Simulation summary

amorphous oxide with a metal composition of In:Ga:Zn = 10:1:1, Ga atom (neighbours O at 1.89, 1.90, 1.95, 1.95 and 2.04 Å; nearest metal In at 3.26 Å), quenched, defect-free, sample ID 3
functional: HSE06 ΔSCF on r2SCAN geometries
remark: not checked against measurements; a learned potential made the glass
core-electron binding energy shift ΔCEBE of Ga 2p from the Ga mean in the defect-free film: 0.02 eV

underdense amorphous InGaZnO4 of density 4.75 g/cm³, Ga atom (neighbours O at 1.82, 1.83 and 1.84 Å; H at 1.67 Å; nearest metal Ga at 3.18 Å; 1.67 Å from the defect) at an O vacancy holding one H (charge +1; as H on metal; the missing O was bonded to 2 In and 1 Ga; nearest metals Ga at 1.9 Å, In at 2.1 Å, In at 2.5 Å, Ga at 3.3 Å and In at 3.7 Å)
functional: LAK ΔSCF on r2SCAN geometries
remark: not checked against measurements; a learned potential made the glass; without the cell's charged background, about 0.2 eV higher per unit of positive charge
core-electron binding energy shift ΔCEBE of Ga 2p from the Ga mean in the defect-free film: 0.50 eV

bilayer of a-Al2O3 on top of a-InGa3Zn2O8, Ga atom (bonded to 5 O at 1.86 to 2.09 Å; 5.3 Å into the amorphous InGa3Zn2O8 from the interface) in a stack
functional: HSE06 ΔSCF
remark: atoms' shifts narrowly missed their lab check; one small model of the interface
gallium 2p binding energy minus its average over the interior of the amorphous InGa3Zn2O8 layer: -0.21 eV

amorphous indium gallium oxide with an atomic In:Ga ratio of 1:2, Ga atom (neighbours O at 1.83, 1.93, 1.93 and 2.34 Å; H at 1.53 Å; nearest metal Ga at 3.00 Å; 1.53 Å from the defect) at an O vacancy holding one H (charge -1; as H on metal; the missing O was bonded to 1 In and 3 Ga; nearest metals In at 2.0 Å, Ga at 2.1 Å, Ga at 2.2 Å, Ga at 2.4 Å and Ga at 3.2 Å)
functional: HSE06 ΔSCF on r2SCAN geometries
remark: not checked against measurements; a learned potential made the glass; metals trap two of the electrons, and in HSE06 such forms are almost never as stable as charge +1; without the cell's charged background, about 0.2 eV higher per unit of positive charge
core-electron binding energy shift ΔCEBE of Ga 2p from the Ga mean in the defect-free film: -0.56 eV

diamond cubic Si, Ga–As defect pair (GaSi–AsSi), charge 0, atom: Ga with 3 Si at 2.38 Å and 1 As at 2.49 Å, part of the defect
functional: r2SCAN ΔSCF
remark: such values missed their lab check, which had only other elements; one k-point can split like atoms by about 0.3 eV
Ga 2p core-level shift with respect to Ga_Si in the -1 charge state: 0.71 eV
initial-state term of ΔEB(Ga 2p) (reference: Ga on the Si site, defect charge -1): 0.62 eV
core-hole screening contribution to the Ga 2p binding-energy shift with respect to substitutional Ga_Si with charge -1: 0.09 eV

amorphous In-Ga-Zn oxide (In:Ga:Zn = 3:2:1), Ga atom (with a share of the trapped electrons; neighbours O at 1.87, 1.91 and 1.93 Å; nearest metal In at 2.68 Å; 1.56 Å from the defect) at an O vacancy holding one H (charge -1; as H on metal; the missing O was bonded to 3 In and 1 Ga; nearest metals Ga at 1.6 Å, In at 1.7 Å, In at 2.3 Å, In at 2.5 Å and Ga at 3.7 Å)
functional: r2SCAN ΔSCF
remark: not checked against measurements; a learned potential made the glass; it may ionize in a larger cell; metals trap two of the electrons, and in HSE06 such forms are almost never as stable as charge +1; without the cell's charged background, about 0.2 eV higher per unit of positive charge
core-electron binding energy shift ΔCEBE of Ga 2p from the Ga mean in the defect-free film: -0.91 eV

amorphous Al2O3 on amorphous In3GaZn2O8, Ga atom (bonded to 4 O at 1.81 to 1.90 Å; 4.3 Å into the amorphous In3GaZn2O8 from the interface) in a stack
functional: r2SCAN ΔSCF on HSE06 geometries
remark: atoms' shifts narrowly missed their lab check; one small model of the interface
gallium 2p binding energy minus its average over the interior of the amorphous In3GaZn2O8 layer: 0.19 eV

amorphous oxide with a metal composition of In:Ga:Zn = 2:1:3, random atom, defect-free
functional: LAK ΔSCF on r2SCAN geometries
remark: not checked against measurements; a learned potential made the glass
Ga 2p BE shift vs. the defect-free film's Ga mean (average of 4 sites): 0.05 eV
Ga 2p core-level binding energy shift relative to the Ga average in the defect-free film (minimum over 4 sites): -0.11 eV
ΔBE(Ga 2p) relative to the Ga mean in the defect-free film (max of 4 sites): 0.17 eV
1-sigma scatter of the gallium 2p core-electron binding energy shift (ΔCEBE) across 4 sites: 0.12 eV
In 3d BE shift vs. the defect-free film's In mean (average of 4 sites): 0.11 eV
In 3d core-level binding energy shift relative to the In average in the defect-free film (minimum over 4 sites): -0.23 eV